First-principles data

| Formula | Symmetry | System | Theory | Remark | Result | experiment |
|---|---|---|---|---|---|---|
| defect chalcopyrite HgGa2Se4 | I-4 | - | HSE06 | - | calculated band gap 1.77 eV | band gap 1.95 eV (defect chalcopyrite, 298 K) |
| ZnMg3O4 | Pm-3m | neutral O vacancy | r2SCAN | - | change of the net moment by a vacancy 0.00 μB | - |
| LaC | I4/mmm | - | r2SCAN | - | largest atomic moment 0.66 μB; magnetisation 0.27 T; size of the spin polarisation at Fermi level 63 %; lead of parallel spins over the best other order 5.5 meV per magnetic atom | - |
| Cs16BrF15 | Fm-3m | (211) face | r2SCAN | perhaps lowered by a distortion | surface energy 0.16 J/m2 | - |
| Zn8Ge7SiTe8O48 | P312 | - | r²SCANh | - | magnetic moment 0.00 μB/atom | - |
| Ir3Cr | Pm-3m | - | r2SCAN | - | spin polarisation of the current, negative for the minority spin 45 %; lowest plasma frequency of any direction 7.48 eV; highest plasma frequency of any direction 7.48 eV; resistivity times mean free path 6.2 10⁻¹⁶ Ω m²; resistivity times mean free path, along the best axis 6.2 10⁻¹⁶ Ω m²; resistivity times mean free path, along the worst axis 6.2 10⁻¹⁶ Ω m² | - |
| Zr3Sc2N4 | P-3m1 | interstitial S atom | r2SCAN | with one N atom pushed out of its site, with the framework broken | binding energy of one added S atom 2.77 eV | - |
| Cd2Ge2SbAs3 | C2 | (101) face | r²SCAN+rVV10 | - | surface energy 0.68 J/m2 | - |